DFT results

Formula	Space group	Case	Functional	Remark	Result
Ba-Ca-La-Ni compound BaCa$_2$LaNi	P4/mmm	-	r2SCAN	-	partial DOS of Ba 5d states at E$_F$ per eV and Ba atom 1.13; partial DOS of Ca 3d states at E$_F$ per eV and Ca atom 0.36; partial DOS of La 5d states at E$_F$ per eV and La atom 0.85; partial DOS of La 4f states at E$_F$ per eV and La atom 0.090; partial DOS of Ni 3d states at E$_F$ per eV and Ni atom 0.18
TbSF	P4/nmm	N at the S position	DD-RSH-CAM	4f levels left out	(+/2+) thermodynamic transition level above the valence band edge 0.98 eV; (+/2+) thermodynamic transition level below the conduction band edge 1.66 eV; (−/+) thermodynamic transition level above the valence band edge 1.23 eV; (−/+) thermodynamic transition level below the conduction band edge 1.41 eV
Re(0001) on LiAlO2(100) (γ-LiAlO2 structure)	-	-	r2SCAN+rVV10	-	metal–substrate distance 2.09 Å
CaCo2Ga	R-3m	-	r2SCAN with spin–orbit coupling	-	μ$_{orb}$ of Ga (spins ∥ c) -0.004 μB; μ$_{orb}$ of Ga (spins ∥ a) 0.005 μB
V-Ir-Zn compound VIr$_2$Zn$_2$	Cmmm	-	r2SCAN with spin–orbit coupling	-	MAE per unit volume 1.05 MJ/m³; MAE 0.47 meV per magnetic atom
Mg-Ag-Au-In compound Mg$_5$AgAu$_2$In$_2$	P4/mbm	-	r2SCAN	-	main component V$_{zz}$ of the EFG tensor at Au 4.70 ×10²¹ V/m²; quadrupole asymmetry parameter for gold 0.85; absolute value of eQV_zz/h at the gold nucleus 62.2 MHz; highest nuclear quadrupole resonance frequency of gold 34.6 MHz
SrAu$_2$F$_8$ (strontium gold fluoride)	I-4	-	r2SCAN	-	square root of the c-axis mean-square displacement (MSD) of Sr at 298 K 0.145 Å; u$_{rms}$ of Sr perpendicular to c at 298 K 0.128 Å; square root of the c-axis mean-square displacement (MSD) of Au at 298 K 0.125 Å; u$_{rms}$ of Au perpendicular to c at 298 K 0.128 Å; square root of the c-axis mean-square displacement (MSD) of F at 298 K 0.182 Å; u$_{rms}$ of F perpendicular to c at 298 K 0.168 Å
Mg-Cr-Al compound MgCr$_2$Al$_{10}$	Cmcm	-	r2SCAN	-	Curie temperature T$_C$ 596 K; mean-field critical temperature 815 K; Θ$_{CW}$ 815 K; D$_{sw}$ 586 meV Å²; exchange stiffness constant 5.7 pJ/m
SnZnCu$_2$Te$_3$Se	Cm	-	r2SCAN+rVV10	-	root mean square displacement (RMSD) of Cu along the crystallographic a axis at 298 K 0.129 Å; Cu rms displacement from equilibrium along b, ⟨u_b²⟩^(1/2), at 298 K 0.131 Å; square root of the c-axis mean-square displacement (MSD) of Cu at 298 K 0.133 Å; root mean square displacement (RMSD) of Zn along the crystallographic a axis at 298 K 0.123 Å; Zn rms displacement from equilibrium along b, ⟨u_b²⟩^(1/2), at 298 K 0.123 Å; square root of the c-axis mean-square displacement (MSD) of Zn at 298 K 0.121 Å
Sr$_5$Si$_2$P	I4/mcm	-	r2SCAN	-	cell volume per atom 30.9 Å3/atom
Zr3NbFe4	P4/mmm	-	r2SCAN with spin–orbit coupling	-	MAE per unit volume 0.078 MJ/m³; MAE 0.015 meV per magnetic atom
Y-Ni-Au compound Y$_8$NiAu$_2$	C2/m	-	r2SCAN	-	absolute value of eQV_zz/h at the gold nucleus 288 MHz; highest nuclear quadrupole resonance frequency of gold 152 MHz
Rb-K-Au-Bi compound Rb$_3$KAu$_2$Bi$_2$	Pm	-	r2SCAN+rVV10	-	main component V$_{zz}$ of the EFG tensor at Au -44.3 ×10²¹ V/m²; quadrupole asymmetry parameter for gold 0.08
Ta-Pd-Au compound TaPd$_5$Au$_2$	I4/mmm	-	r2SCAN	-	main component V$_{zz}$ of the EFG tensor at Au 1.75 ×10²¹ V/m²; quadrupole asymmetry parameter for gold 0.00
Ba$_8$Bi$_{10}$O$_{27}$ (barium bismuth oxide)	R-3	-	r2SCAN	-	universal anisotropy 0.13
rock-salt lead monotelluride	Fm-3m	Pb interstitial	HSE06	further charges may be stable	(0/2+) thermodynamic transition level above the valence band edge 0.98 eV; (0/2+) thermodynamic transition level below the conduction band edge 0.17 eV
Ti-Ir-Au compound Ti$_2$Ir$_2$Au	P4/mbm	193Ir Mössbauer spectrum	r2SCAN	-	QS(Ir) -0.52 mm/s; main component V$_{zz}$ of the EFG tensor at Ir -3.19 ×10²¹ V/m²; quadrupole asymmetry parameter for iridium 0.56
V$_3$TeBr$_4$Cl$_3$	P1	-	r2SCAN+U+rVV10	-	mean Bader charge on vanadium atoms 1.55 e; mean Bader charge on tellurium atoms -0.52 e; mean Bader charge on bromine atoms -0.56 e; mean Bader charge on chlorine atoms -0.63 e
Al9Mn2Y	P6/mmm, no. 191	-	r2SCAN with spin–orbit coupling	-	μ$_{orb}$ of Mn (spins ∥ c) 0.015 μB; Mn orbital moment for magnetization along the b axis 0.021 μB
LaTa$_3$O$_9$ (lanthanum tantalum oxide)	Pnma	antisite Ta on the La sublattice, in the growth regime where the defect forms most readily	r2SCAN with HSE06 band edges	further charges may be stable	formation energy at the VBM for charge state +1 -1.12 eV
Pd-Pt-Au compound Pd$_2$PtAu$_2$	R-3m	-	r2SCAN	-	absolute value of eQV_zz/h at the gold nucleus 40.2 MHz; highest nuclear quadrupole resonance frequency of gold 20.1 MHz
Y-Ni-Rh compound YNi$_4$Rh	Cmmm	-	r2SCAN with spin–orbit coupling	-	μ$_{orb}$ of Rh (spins ∥ c) 0.033 μB; μ$_{orb}$ of Y (spins ∥ a) -0.004 μB; μ$_{orb}$ of Rh (spins ∥ a) 0.028 μB
amorphous InGaZnO4	-	Mo on In's site	HSE06	this method missed its lab check; a learned potential made the glass	SD of vertical charge transition level from E$_{VBM}$ across defect sites (q: +2 → +3) 0.32 eV; SD of vertical charge transition level from E$_{VBM}$ across defect sites (q: +1 → +2) 0.41 eV; SD of vertical charge transition level from E$_{VBM}$ across defect sites (q: 0 → +1) 0.29 eV
Ni-Ru-Ir compound NiRuIr$_4$	Pmmm	-	r2SCAN with spin–orbit coupling	-	MAE per unit volume 0.40 MJ/m³; MAE 0.20 meV per magnetic atom
La2Co3IrAs4	P-4m2	-	r2SCAN	-	absolute value of eQV_zz/h at the iridium nucleus 81.0 MHz; highest nuclear quadrupole resonance frequency of iridium 40.5 MHz
V$_2$MoS$_6$ (vanadium molybdenum sulfide)	C2/m	-	r2SCAN	The state that began with all its spins parallel has moments of quite other sizes, and lies 10 meV per spin above this order in r2SCAN+rVV10, which is far less than in the model. So its spins don't follow the model, and none of these values can be relied on	AFM–PM transition temperature T$_N$ 125 K; Θ$_{CW}$ 34 K; maximum magnon velocity 91 km s⁻¹; lowest spin-wave speed c$_{min}$ 24 km s⁻¹
V-Ir-Ga compound VIr$_4$Ga$_3$	I4/mmm	-	r2SCAN	-	absolute value of eQV_zz/h at the iridium nucleus 282 MHz; highest nuclear quadrupole resonance frequency of iridium 148 MHz
MnPd$_4$Cu$_2$Te (manganese palladium copper telluride)	R-3m	-	r2SCAN with spin–orbit coupling	-	μ$_{orb}$ of Mn (spins ∥ c) 0.013 μB; μ$_{orb}$ of Mn (spins ∥ a) 0.015 μB
amorphous Ti0.8Y0.2O1.9 on InGaP2	-	-	r2SCAN	a learned potential made the glass; this method failed its lab check	density ρ of the insulating film 3.843 g cm⁻³; ion-clamped dielectric constant of the insulator 4.634
η-Sn$_4$Au	Ccce	-	r2SCAN	-	main component V$_{zz}$ of the EFG tensor at Au 4.40 ×10²¹ V/m²; quadrupole asymmetry parameter for gold 0.23; absolute value of eQV_zz/h at the gold nucleus 58.2 MHz; highest nuclear quadrupole resonance frequency of gold 29.4 MHz
Ir$_4$Zn$_2$SnGe (iridium zinc tin germanide)	P4/mmm	-	r2SCAN	-	main component V$_{zz}$ of the EFG tensor at Ir 11.8 ×10²¹ V/m²; quadrupole asymmetry parameter for iridium 0.32; absolute value of eQV_zz/h at the iridium nucleus 233 MHz; highest nuclear quadrupole resonance frequency of iridium 119 MHz
Sr$_2$La$_3$Ti$_2$O$_{10}$ (strontium lanthanum titanium oxide)	Pm	-	r2SCAN+U	-	number of 5d electrons per lanthanum atom in filled states 1.2; occupied La 5d band centre relative to the VBM -5.15 eV; number of 4f electrons per lanthanum atom in filled states 0.2; occupied La 4f band centre relative to the VBM -4.22 eV; number of 3d electrons per titanium atom in filled states 2.0; occupied Ti 3d band centre relative to the VBM -4.82 eV